Calculated properties

Formula; Space group; System; experimental value; Theory; Remark; Result
Sr2CuPAs; Cmc21, orthorhombic; -; -; DFT-HSE06; -; calculated band gap 0.0 eV
Rb4IrO4; C2/m; -; -; evGW0@r²SCAN; -; calculated band gap 3.2 eV
MnPd; P4/mmm, tetragonal; under uniaxial strain of +0.75% in the [001] direction; unstrained MnPd (CuAuI type, P4/mmm): ordered moment 4.4 μB (for Mn, 298 K, neutron diffraction); DFT-PBEsol; -; "density of states within about 0.4 eV of the Fermi level 0.532 states/eV per atom; largest spin moment on one atom 3.659 μB; energy relative to the unstrained cell 0.304 meV/atom; uniaxial stress, positive in tension 0.914 GPa"
ordered Sn0.2Ge0.8Te; C2/m, monoclinic; -; -; SevenNet-l3i5 (machine-learned potential); -; bulk modulus 47 GPa
NbNiSi3; Cmmm; -; -; DFT-HSE06; -; density of states within about 0.2 eV of the Fermi level 0.403 states/eV per atom
C14H16N2O6; P-1; at 4 GPa; -; MVS; doubtful; hole mass (harmonic mean over directions) 2.301 m_e
NiAuAgIn2; P3m1, trigonal; under uniaxial strain of -3% in the [11-20] direction; -; DFT-r2SCAN; -; mean transverse strain 1.474 %
Ta2NbMo3; R-3m, rhombohedral; -; -; r²SCAN+rVV10; -; density of states within about 0.2 eV of the Fermi level 0.636 states/eV per atom
Sc8AsPBi6; Immm, orthorhombic; -; -; DFT-r2SCAN; -; density of states within about 0.4 eV of the Fermi level 0.213 states/eV per atom
ordered In0.8Al0.2As; Cm, monoclinic; ε_biax = -0.75% in the (100) plane; -; DFT-r2SCAN; -; "energy relative to the unstrained cell 1.160 meV/atom; mean in-plane stress, positive in tension -0.895 GPa"
Ba4Zr3O10; I4/mmm, tetragonal; -; -; MACE-MPA-0 (machine-learned potential); -; energy of formation -3.3 eV per atom
SrMgAl3; I-4m2, tetragonal; -; -; SevenNet-0 (machine-learned potential); without LO-TO splitting; top optical phonon 302 cm⁻¹